Crystal & Space group & Method & Result \\
\hline
AgSb & P-1, no. 2 & r2SCAN & electrons per atom (filled shells, Ag 4d) 9.8; band centre from the Fermi level (filled shells, Ag 4d) -4.95 eV; electrons per atom (filled shells, Sb 5s) 1.8; band centre from the Fermi level (filled shells, Sb 5s) -9.33 eV; electrons per atom (filled shells, Sb 5p) 3.5; band centre from the Fermi level (filled shells, Sb 5p) -3.13 eV \\
Pd2SbTe2 & P63/mmc, no. 194 & r2SCAN+rVV10 & nearest neighbours (Pd–Te) 2.70 Å; nearest neighbours (Pd–Sb) 2.75 Å \\
Sr2NiAuSn4 & Amm2, no. 38 & r2SCAN & calculated band gap with spin-orbit coupling 0.00 eV \\
Tl3Sc2InTe6 & C2/m & r2SCAN+rVV10 & mean Bader basin volume (Tl) 31.3 Å³; mean Bader basin volume (Sc) 12.1 Å³; mean Bader basin volume (In) 19.7 Å³; mean Bader basin volume (Te) 40.3 Å³ \\